| formula | space group | method | remark | result |
|---|---|---|---|---|
| CsNiScTe3 | Cmcm | r2SCAN | - | maximum local magnetic moment 1.15 μB; magnetization 0.00 T; absolute value of the spin polarization at E_F 0.0 %; energy of the lowest non-ferromagnetic order relative to the ferromagnetic state -29.4 meV per magnetic atom |
| hexagonal barium manganese oxide BaMn3O4 | P63mc | r2SCAN+U | - | maximum local magnetic moment 3.97 μB; magnetization 0.00 T; energy of the lowest non-ferromagnetic order relative to the ferromagnetic state -91 meV per magnetic atom |
| tetragonal cesium bismuth chromium fluoride Cs2BiCrF6 | I4/mmm | r2SCAN+U | - | maximum local magnetic moment 2.44 μB; magnetization 0.00 T |
| hexagonal YFe3Co2 intermetallic | P6/mmm | r2SCAN | - | maximum local magnetic moment 2.84 μB; magnetization 1.45 T; absolute value of the spin polarization at E_F 54 %; energy of the lowest non-ferromagnetic order relative to the ferromagnetic state 167 meV per magnetic atom |
| tetragonal potassium copper nickel fluoride K2CuNiF6 | I4/mmm | r2SCAN | - | maximum local magnetic moment 1.65 μB; magnetization 0.09 T |
| monoclinic lithium silver fluoride LiAgF3 | P21/c | r2SCAN | - | maximum local magnetic moment 0.46 μB; magnetization 0.00 T; energy of the lowest non-ferromagnetic order relative to the ferromagnetic state -76 meV per magnetic atom |
| tetragonal cesium nickel antimonide Cs2NiSb2 | I4/mmm | r2SCAN | the magnetic order is undecided | maximum local magnetic moment 0.17 μB; magnetization 0.01 T; energy of the lowest non-ferromagnetic order relative to the ferromagnetic state 0.0 meV per magnetic atom |
| orthorhombic potassium manganese selenide KMn2Se2 | Fmmm | r2SCAN | - | maximum local magnetic moment 3.77 μB; magnetization 0.00 T; absolute value of the spin polarization at E_F 0.0 %; energy of the lowest non-ferromagnetic order relative to the ferromagnetic state -149.3 meV per magnetic atom |
| tetragonal Cs4IrSbCl12 | P4/mmm | r2SCAN+rVV10 | the magnetic order is undecided | maximum local magnetic moment 0.17 μB; magnetization 0.01 T; absolute value of the spin polarization at E_F 55 %; energy of the lowest non-ferromagnetic order relative to the ferromagnetic state 0.0 meV per magnetic atom |
| UOs2Si2 | I4/mmm | r2SCAN | - | maximum local magnetic moment 2.14 μB; magnetization 0.00 T; absolute value of the spin polarization at E_F 0.0 %; energy of the lowest non-ferromagnetic order relative to the ferromagnetic state -5 meV per magnetic atom |
| orthorhombic lithium iron oxide Li3FeO4 | Cmmm | r2SCAN+U | - | maximum local magnetic moment 2.53 μB; magnetization 0.00 T; absolute value of the spin polarization at E_F 0.0 %; energy of the lowest non-ferromagnetic order relative to the ferromagnetic state -5 meV per magnetic atom |
| AgTcF7 | Pc | r2SCAN+rVV10 | the magnetic order is undecided | maximum local magnetic moment 0.98 μB; magnetization 0.00 T |